DFT (r2SCAN) gives potassium tellurite (P-3) a lightest principal electron mass of 1.08 m₀, a largest principal value of the conduction-band effective mass tensor of 1.79 m₀, a CB to CB+1 separation ΔE at the CBM k-point of 1.15 eV, a minimum CB to CB+1 separation ΔE_min around the CBM of 0.74 eV, an absolute CBM offset between spin channels of 0.00 eV and a smallest principal effective mass of holes of 1.76 m₀.